compound & space group & system & functional & remark & ⁹¹Zr nuclear quadrupole coupling constant (NQCC) [MHz] & site spin magnetisation (Voronoi-cell integration) [electrons] \\
\hline
ordered Hf$_{0.5}$Zr$_{0.5}$O$_{2}$ & Pc & Y atom occupying a Hf lattice site complexed with a F atom occupying an O lattice site, polar orthorhombic phase, Hf and Zr in alternate (001) planes, charge +1, spin 1/2, on the O site with 2 Hf and 1 Zr at a mean 2.11 Å, about C1 symmetry, nucleus: Zr with 7 O at 2.05 to 2.24 Å, 2.17 Å from the atom with the most spin & PBEsol on HSE06 geometries & a lower, rearranged state exists & 32.4 & -0.013 \\